With PBEsol on HSE06 geometries, we obtain for a tungsten substitutional on hafnium complexed with an aluminum substitutional on hafnium in monoclinic hafnium(IV) oxide (charge 0, spin 1/2, about C1 symmetry, nucleus: W with 7 O at 1.93 to 2.20 Å, part of the defect and with the most spin) (remark: transition-metal guests' couplings missed their lab check; the orbital term is left out, and may be large; the isotropic part lacks core polarization) an anisotropic ¹⁸³W hyperfine coupling constant b (A∥ = a + 2b) of 34.7 MHz. Calculations on an O atom (bonded to C and Si; one of 3 alike) of intact adsorbed Si(OEt)4 on pristine p(2×2)-reconstructed Ge(100) with buckled dimers (surface coverage 0.78 nm⁻²) with r²SCAN ΔSCF on r²SCAN+rVV10 geometries (remark: its lab check passed, but had no case like this) yield an EB(O 1s) (adsorbate-free surface E_vac = 0, calibrated to one experimental line) of 537.64 eV. Calculations on the gas-phase reaction ZrCl(OMe)3 → ZrCl(OMe)2 + OMe with a collision-limit estimate on r²SCAN-D4//PBE0-D3(BJ) (remark: not checked against measurements) yield an upper limit of log10 k∞ (k∞ in s⁻¹) at 200 °C of -30.4, an upper limit of log10 k∞ (k∞ in s⁻¹) at 300 °C of -21.7 and an upper limit of log10 k∞ (k∞ in s⁻¹) at 400 °C of -15.5. Calculations on a shorted capacitor of wurtzite Zn0.67Mg0.33O (0001) between Zr(0001) electrodes (8 cation planes thick, ordered alloy with zigzag chains of the rarer cation, hcp Zr strained to fit the film, single domain) with r²SCAN+rVV10 (remark: not checked against measurements; an interface reacted; carriers spilled into the film in r2SCAN+rVV10, so barriers and fields reflect a pinned band edge, not the interface) yield a ratio of the out-of-plane polarization in the middle of the film to that of the bulk of 103 %. With r2SCAN, we obtain for fluorine at an interstitial site complexed with a lithium substitutional on gallium in wurtzite gallium mononitride (charge -1, atom: N with 1 F at 1.49 Å and 3 Ga at 1.95 to 1.99 Å, 1.5 Å from the defect) a net Bader charge on N in the ground state of -0.83 e and a N Bader charge variation ΔQ with respect to the perfect lattice of 0.78 e. With PBEsol, we obtain for the band of the antisymmetric Si-C stretch of CH3 bonded to Si (mixed with the rock of CH3 bonded to Si; one mode per cell) at the reacting site after the step O-H* + SiMe3(NMe2) → O-SiMe3* + HNMe2 on α-quartz SiO2(10-10) covered with vicinal silanols at a density of 7.6 nm⁻² (in-plane cell area of 1.3 nm²) (remark: the product may have lower forms) an average length of the bonds undergoing the stretching vibration of 1.858 angstrom. With PBEsol on HSE06 geometries, we obtain for a magnesium substitutional on gallium complexed with a magnesium substitutional on gallium in β-gallium sesquioxide [C2/m, no. 12] (charge +1, spin 3/2, on the Ga site with 6 O at a mean 2.00 Å and the Ga site with 6 O at a mean 2.00 Å, about C1 symmetry, nucleus: O with 2 Ga at 1.91 to 2.10 Å and 1 Mg at 2.14 Å, 3.15 Å from the atom with the most spin) a ¹⁷O hyperfine coupling (Axx + Ayy + Azz)/3 of -7.70 MHz, an axial component of the ¹⁷O hyperfine tensor, (A∥ − A_iso)/2 of -27.5 MHz, a ¹⁷O quadrupole coupling constant of -7.15 MHz and a spin density integrated over the atom's Voronoi cell of 0.568 electrons. Calculations on a Ga atom (bonded to 4 O; to 5 O without the defect; 3.59 Å from the defect) at an O vacancy (charge +2; the missing O was bonded to 2 In and 2 Ga; nearest metals Ga at 2.2 Å, Ga at 2.3 Å, In at 2.3 Å, In at 2.4 Å and Ga at 3.6 Å) in amorphous In-Ga oxide (In:Ga = 3:1) with HSE06 on r²SCAN geometries (remark: such values missed their lab check; a learned potential made the glass) yield a NQCC C_Q for Ga-71 of 23.5 MHz. With r²SCAN-D4/SMD//B3LYP-D4, we obtain for the breaking of the Zr-O bond in a cluster model of ZrO2, Zr(OH)F2-OZr(OH)3, on reaction with HF in the aqueous phase (3 additional explicit H₂O, etchant at 1 mol L⁻¹, path starting with binding of the new group at the metal center) (remark: this method missed its lab check; the metal has fewer neighbors than in many solids, so may react far more easily than its film; the metal may hold too few waters; ωB97M-V's barriers on metals are below measured ones; forms with a further bridge, which can be much lower, were left out) a Gibbs energy of activation at 25 °C taken as the largest increase from the reactants or any preceding minimum of 50.7 kJ mol⁻¹ and a log10 of the Eyring rate constant per bond (s⁻¹) at 25 °C and 1 M etchant of 3.9. With r²SCAN+rVV10, we obtain for the etch step (*N)2SiF2 + PF5(g) → (*N)SiF3 + *N(PF4) (PF5 breaking the Si-N back bond; once the site has reacted with 1 HF; the site also has a dative bond to *NH2) on β-Si3N4(0001) with 6.0 NH2 and 6.0 NH per nm² (1.50 nm² cell) a change in outward dipole moment per cell after the reaction step and removal of any gaseous product, relative to the surface before the step of -0.44 e Å. With r²SCAN with HSE06 band edges, we obtain for Ir on La's site in hexagonal La2O3 [P-3m1] (remark: spin-orbit coupling matters here, and is left out; less sure for a partly filled d or f shell; r2SCAN misplaces the host's 4f levels; the host's gap may be too narrow) a (0/−) charge transition level above the VBM of 2.70 eV, a (0/−) charge transition level below the CBM of 2.59 eV, a (−/2−) charge transition level above the VBM of 3.06 eV and a (−/2−) charge transition level below the CBM of 2.22 eV. Calculations on the dissociation step H2(a) → 2 H(a) over Ir(211) with an adlayer of 1.8 CH2CHCH2 per nm² (in-plane cell area 1.09 nm²) with RPBE//rev-vdW-DF2 (remark: not checked against measurements; it may split as it lands) yield a reaction energy with each species adsorbed separately of -1.21 eV. With r²SCAN+rVV10, we obtain for the reaction Zr(NH3)* + 4 F* → Zr vacancy + ZrF4(NH3)(g) at a top Zr atom (originally bonded to 6 F) on amorphous ZrF4 (surface area of 1.39 nm² per cell) (remark: not checked against measurements; one site of one small amorphous model) a desorption energy of the volatile etch product of 3.41 eV. Calculations on an O atom (bonded to 2 In and 2 Ga; 2.89 Å from the defect) at an O vacancy (charge 0; the missing O was bonded to 2 Ga; nearest metals Ga at 1.6 Å, Ga at 1.7 Å, Ga at 2.6 Å, In at 3.3 Å and In at 3.5 Å) in indium gallium oxide (amorphous, 1 In per 2 Ga) with r2SCAN (remark: not checked against measurements; a learned potential made the glass; with the core hole its sign may differ) yield an O 1s BE shift (initial state only) vs. mean O BE of the defect-free film of 0.51 eV and a defect-induced initial-state shift in the O 1s binding energy of the same atom of -0.13 eV. Calculations on Pd migration by the interstitial mechanism in ZrC [Fm-3m] with r2SCAN (remark: not checked against measurements) yield a migration barrier in all three dimensions of 2.00 eV, a transition-state solution energy of Pd, highest saddle, vs. elemental bulk Pd of 7.92 eV, a true interstitial energy above the ground-state configuration on a host lattice site of 1.41 eV and an interstitial migration energy Em along a path that never takes a substitutional site of 0.59 eV. Calculations on the aqueous conversion of [Pb(C2O4)2(H2O)]²⁻ (square pyramidal, singlet, ligand bound by 4 carboxyl O) to [Pb(C2O4)2]²⁻ (seesaw, singlet, ligand bound by 4 carboxyl O) (balanced by liquid water; ligand, in any protonation state: oxalate) with ωB97M-V/SMD//B3LYP-D4 with 12 explicit outer waters and a learned potential's vibrations (remark: not checked against measurements; unsure by about 10 kJ/mol) yield a standard Gibbs free energy change at 25 °C of 9.0 kJ mol⁻¹. With LDA + Kubo-Greenwood on PBEsol geometries, we obtain for randomly distributed substitutional Ru on Al sites in Al3Ru2 [I4/mmm, no. 139] (5% of Al sites or 3.0 defects per 100 total sites, initial magnetic moments parallel, no phonons, isotropic average) (remark: over 15% unsure, as the sampled cells differ; relaxed without spin) a residual resistivity ρ_↑ of the spin channel parallel to the initial magnetic moments of 230 uOhm cm and a spin-resolved residual resistivity for spin opposite to the starting magnetization of 230 uOhm cm. Calculations on a Ga atom (bonded to 4 O; 2.74 Å from the defect) at an O vacancy (charge +2; the missing O was bonded to 2 Ga; nearest metals Ga at 2.7 Å, Ga at 2.7 Å, Ga at 2.9 Å, Ga at 2.9 Å and Ga at 3.4 Å) in indium gallium oxide (amorphous, 1 In per 5 Ga) with r2SCAN (remark: such values missed their lab check; a learned potential made the glass; includes a lasting rearrangement of the glass; the sign means little, as η is near 1) yield a NQCC C_Q for Ga-71 of -31.7 MHz and an asymmetry parameter η of the electric field gradient tensor of 0.91. Calculations on the band of the wag of NH2 bonded to Si (4 modes per cell) at the reacting site before the step N-H* + MoO2Cl2 → N-MoO2Cl* + HCl on NH2/H-terminated Si(100)-(2×1) (one of each per dimer, all NH2 on the same side of the dimer row) (in-plane cell area of 1.2 nm²) with PBEsol (remark: not checked against measurements) yield an IR intensity per cell from the dynamic dipole normal to the surface of 190 km/mol. Calculations on Cu on Pd's site in Pd2Si [P-62m] (the lowest of the inequivalent sites, rich limits set by the pure elements or spontaneous vacancies, ignoring other compounds) with optB86b-vdW on r²SCAN geometries (remark: not checked against measurements) yield a solution energy of Cu under Pd-rich conditions, relative to bulk Cu of 0.87 eV and a solution energy of Cu under Si-rich conditions, relative to bulk Cu of -0.14 eV. With PBEsol, we obtain for the band of the rock of CH3 bonded to In (2 modes per cell) at the reacting site after the step InMe3 → InMe2* + Me* on bare Mo(110) (1.1 nm² cell) (remark: such values missed their lab check in r2SCAN+rVV10; the product may have lower forms) an intensity-weighted mean harmonic frequency of 675 cm^-1. Calculations on a Ga atom (with a share of the trapped electrons; neighbours O at 1.90, 1.91 and 1.91 Å; nearest metal Ga at 2.47 Å; 1.51 Å from the defect) at an O vacancy with one H 2.8 Å away (charge -1; as H on metal; the missing O was bonded to 3 Ga; the metals nearest to the vacant site are Ga at 1.5 Å, Ga at 1.6 Å, Ga at 2.3 Å, Ga at 2.9 Å and Ga at 3.1 Å) in amorphous Ga-Zn oxide (Ga:Zn = 5:1) with HSE06 ΔSCF on r²SCAN geometries (remark: not checked against measurements; a learned potential made the glass; metals trap two of the electrons; without the cell's charged background, about 0.2 eV higher per unit of positive charge) yield a XPS chemical shift ΔEb of the Ga 2p level relative to its mean in the defect-free film of -0.77 eV. Calculations on the reaction [ReO3(OH)(H2O)] + C6H8O7 ⇌ [ReO2(C6H6O7)(OH)(H2O)] + H2O in aqueous solution (ligand, in any protonation state: citrate) with ωB97M-V/SMD//B3LYP-D4 with 12 explicit outer waters (remark: not checked against measurements, and ωB97M-V/SMD's mean absolute error on binding constants is 2.5 log units; a species may have a lower form) yield a log10 equilibrium constant (25 °C) of 1.4 and a standard Gibbs energy of reaction (ΔrG°) at 25 °C of -7.9 kJ mol⁻¹. Calculations on the gas-phase oxidative addition Rh(EtCp) + CH3OH → RhH(CH3O)(EtCp) with PW6B95-D3(BJ)//ωB97X-D3(BJ) (remark: the same calculation in ωB97M-V missed its lab check on transition metals' reaction enthalpies) yield a ΔHr(T = 298 K) of -106.7 kJ mol⁻¹. With HSE06, we obtain for Sn on Ga's site with added H near the interface of amorphous SiO2 on β-Ga2O3(-201) (2.6 Å into β-Ga2O3 from interface 1) (remark: one site in one model) a net spin moment, q = +2 of 0.00 μB. Calculations on gaseous Ni(OH)(acac) (name: (acetylacetonato)(hydroxo)nickel) with G0W0@ωB97X-D3(BJ)//ωB97X-D3(BJ) (remark: not checked against measurements) yield a binding energy of occupied level 7, counted from the highest, with levels of like energy grouped of 10.6 eV, a binding energy of occupied level 8, counted from the highest, with levels of like energy grouped of 10.9 eV, a binding energy of occupied level 9, counted from the highest, with levels of like energy grouped of 11.2 eV, a binding energy of occupied level 10, counted from the highest, with levels of like energy grouped of 11.3 eV, a binding energy of occupied level 11, counted from the highest, with levels of like energy grouped of 11.8 eV and a binding energy of occupied level 12, counted from the highest, with levels of like energy grouped of 12.0 eV. With CCSD(T)//ωB97X-D3(BJ), we obtain for the gas-phase electron–C6F6 collision process yielding the C6F5⁺ fragment ion, a neutral F atom and 2 free electrons (parent molecule: hexafluorobenzene) (remark: a ground state's spin is unsure) a 0 K thermochemical limit for the reaction of 15.02 eV. Calculations on the bound F–vacancy pair, with the vacancy on the N site, in Nb4N3 [I4/mmm, no. 139] (lowest-energy N site, F coordinated by 6 Nb, vacancy formation energy included, F referenced to F2 gas and N to the pure element) with r²SCAN+rVV10 on rescaled r²SCAN geometries (remark: not checked against measurements) yield a solution energy without ZPE correction of 0.46 eV and a zero-point-corrected dissolution energy (zero-point term from r²SCAN) of 0.48 eV. Calculations on the reaction HCHO* → CH2* + O* on Ru(0001) precovered with 1.9 (EtCp) per nm² (1.59 nm² cell) with r²SCAN+rVV10//rev-vdW-DF2 (remark: the same calculation in rev-vdW-DF2 missed its lab check on clean surfaces' barriers) yield a forward activation barrier from the adsorbed reactant of 1.08 eV. Calculations on the reaction Cu(hfac)(vtms)(g) + 7/2 N2O(g) → Cu(s) + vtms(g) + 5/4 CF4(g) + 7/4 CO2(g) + 2 CO(g) + 7/2 N2(g) + HF(g) (hfac: hexafluoroacetylacetonate, vtms: vinyltrimethylsilane, SiC5H12) with optB88-vdW//rev-vdW-DF2 (remark: this method missed its lab check, putting depositions too far uphill) yield a ΔE_elec of reaction of -7.47 eV, a thermodynamic driving force as ΔG of reaction at 200 °C, each gas at 1 bar of -12.35 eV, a thermodynamic driving force as ΔG of reaction at 300 °C, each gas at 1 bar of -13.27 eV and a thermodynamic driving force as ΔG of reaction at 400 °C, each gas at 1 bar of -14.19 eV. Calculations on the ReF6·(CH3)2NNH2 adduct preceding gas-phase protolysis to Re(CH3N(CH3)NH)F5 and HF (spin multiplicity 2) with r²SCAN-D4//ωB97X-D3(BJ) (remark: not checked against measurements; strong spin-orbit coupling is left out) yield an enthalpy relative to the separated reactants at 298 K of -79.9 kJ mol⁻¹. Calculations on an O atom (neighbours In at 2.08 Å (which has 5 O), In at 2.10 Å (4 O), In at 2.17 Å (6 O); 2.85 Å from the defect) at an O vacancy (charge 0; the missing O was bonded to 1 In, 1 Ga and 2 Zn; nearest metals Ga at 1.7 Å, Zn at 1.7 Å, In at 2.6 Å, Zn at 2.8 Å and Ga at 3.7 Å) in a-InGaZnO4 (cooling rate 3 K/ps) (1 eV broadening, energies calibrated against the measured ZnO peak) with r²SCAN with half a core hole (remark: not checked against measurements; a learned potential made the glass) yield an O K-edge XAS peak cross-section (1st of 3 peaks) of 1.13 Mb, an O K-edge absorption cross section at the 2nd of 3 peaks of 0.87 Mb and an absolute height of the 3rd of 3 oxygen K-edge absorption peaks of 0.50 Mb.